* gaseous Co(EtCp)2, name: bis(ethylcyclopentadienyl)cobalt: binary-encounter-Bethe (BEB) theory on Hartree-Fock orbitals with an ωB97M-V threshold (remark: not checked against measurements; its ionization threshold is unsure; Hartree-Fock's electronic state may differ from DFT's) peak total electron-impact ionisation cross-section 33.4 Å², E(σ_max) for electron-impact ionization 80 eV
* gas-phase dissociative electron attachment e⁻ + SiF3(dmae) → SiF3 + dmae⁻, dmae: 2-dimethylaminoethoxo: ωB97M-V//ωB97X-D3(BJ) (remark: not checked against measurements) E_th (thermochemical, 0 K) 3.91 eV
* c-silicon, O substitutional (O_Si), lowest-energy configuration for each charge state: HSE06 (remark: a charge isn't stable at this strain) change in defect formation energy at -2% biaxial strain in the (001) plane, most favorable orientation, charge state -1, Fermi level at the VBM -659 meV
* NiSi (Pnma), (001) surface, outer planes as cut: Si/Si/Ni/Ni at depths of 0.0/0.9/1.5/2.2 Å, axes: 5.2 × 3.4 × 5.6 Å: r²SCAN+rVV10//rev-vdW-DF2 (remark: not checked against measurements) work function φ 5.0 eV; vs experimental value: NiSi (Pnma): work function 4.84 eV (approximate value)
* anatase-type TiO2 with Ti-site co-doping by 2 Sc and 2 Ta per 8 formula units, space group P-1, lowest-energy configuration sampled, fully relaxed at zero pressure, a ≤ b in the parent anatase frame: PBEsol (remark: the same calculation in PBEsol on the r2SCAN+rVV10 structure missed its lab check) optical relative permittivity parallel to a 5.59, ion-clamped dielectric constant along b 5.69, c-axis electronic dielectric constant 5.22
* aqueous reaction H3PO4 + [BF(OH)2(OSiH3)]⁻ → [P(O)(OH)2(OBF(OH)2)]⁻ + SiH3(OH), non-ionized species at 1 mol·L⁻¹ in pure water, solvent not modeled explicitly: ωB97M-V/SMD//B3LYP-D4 (remark: checked against only a few measurements) ΔG_rxn at 25 °C -32.7 kJ/mol, change in electronic energy on reaction -43.2 kJ/mol
* tungsten-doped In2O3 (Ia-3) containing 9.5×10²⁰ cm⁻³ of substitutional W_In (3.12% of that sublattice), uncharged dopants in a regular array, each next to 6 oxygen atoms, r2SCAN lattice as before doping, point symmetry 2 at the dopant, SOC ignored: r2SCAN (remark: not checked against measurements; another form is close in energy, and other methods may prefer it) W contribution to the conduction band minimum 0.9 %, exchange splitting of the conduction band minimum (minority minus majority spin) 0.023 eV
* H-saturated Si0.5Ge0.5(100)-(2×1) with one H per dimerized surface atom, band of the symmetric Hf-Cl stretch of Cl bonded to Hf (one mode per cell) at the reacting site after the step Si-H* + HfCl4 → Si-HfCl3* + HCl, cell area 1.2 nm²: PBEsol (remark: not checked against measurements; one random arrangement of the alloy; the product may have lower forms) IR intensity per cell with the field normal to the surface 2.2 km/mol
* 6-atom Cu nanocluster on a single-layer 1T-HfS2 nanosheet, no chemical reaction with the support: PBEsol (remark: the same calculation in r2SCAN+rVV10 missed its lab check; the flat form isn't level) energy of the heaped or upright form less the flat-lying form -0.17 eV
* model native oxide of Mo: a-MoO3, 4.1 OH nm⁻², MoCl5 adsorbed on a full inhibitor layer of butanethiol (bound by BuSH + OH* → C4H9S* + H2O; 4.1 per nm²), less one molecule per cell,, 1.46 nm² supercell: transition-state theory on r²SCAN+rVV10 (remark: not checked against measurements; one patch of a glass that a learned potential made; with estimated vibrations) activation energy for molecular desorption from the Arrhenius equation at 400 °C 0.79 eV, log10 of the prefactor of molecular desorption in s⁻¹ at 400 °C 17.8, decadic logarithm of the molecular desorption rate constant in s⁻¹ at 250 °C 10.2, decadic logarithm of the molecular desorption rate constant in s⁻¹ at 400 °C 11.9, decadic logarithm of the molecular desorption rate constant in s⁻¹ at 550 °C 13.0
* Os + Au system (two neutral atoms in free space), most stable electronic state found, E = 0 for the dissociated atoms: scalar-relativistic LDA (remark: not checked against measurements; lacks spin-orbit coupling, which matters here) energy relative to the separated atoms at R = 2 Å -0.638 eV, energy relative to the separated atoms at R = 2.2 Å -2.475 eV, energy relative to the separated atoms at R = 2.4 Å -2.919 eV
* AlMe2Cl adsorbed on amorphous Al2O3 with 7.2 OH per nm², coverage 0.90 per nm², intact: RPBE-D3//r²SCAN+rVV10 (remark: not checked against measurements; one small patch, and a learned potential made the glass; the surface is metastable, as it has a lower form; a bond of the surface opens) E_ads (vs. ½ [AlMe2Cl]2) -1.30 eV
* CH3CCC(CH3)O on the Ru/Si-terminated CsCl-type RuSi(110) surface: rev-vdW-DF2 (remark: this method missed its lab check) adsorption energy (negative values indicate binding) -2.59 eV, formation energy relative to CH4(g), H2O(g) and H2(g) 4.87 eV
* gas-phase dissociation ZrMe4⁺ → ZrMe3⁺ + CH3: ωB97M-V//ωB97X-D3(BJ) (remark: not checked against measurements) dissociation energy D_0 0.89 eV
* surface reaction C5H4(C2H5)* + O* → cyclo[C(CH2CH3)CCHCHCH]* + OH* on the (10-15) facet of Ru: harmonic transition-state theory on rev-vdW-DF2 (remark: this method missed its lab check on barriers) log10 of the forward rate coefficient in s⁻¹ per surface site at 200 °C, for unit coverages of the reactants -1.6, log10 of the forward rate coefficient in s⁻¹ per surface site at 300 °C, for unit coverages of the reactants 0.9, log10 of the forward rate coefficient in s⁻¹ per surface site at 400 °C, for unit coverages of the reactants 2.7, log10 of the reverse rate constant in s⁻¹ at 300 °C, per site at unit coverages 1.6
* gas-phase dissociation tBu-dad → (CH3)3CNCH + (CH3)3CNCH, parent molecule: 1,4-di-tert-butyl-1,4-diazabutadiene: PBE0-D3(BJ)//ωB97X-D3(BJ) (remark: not checked against measurements) bond cleavage energy at 0 K 3.77 eV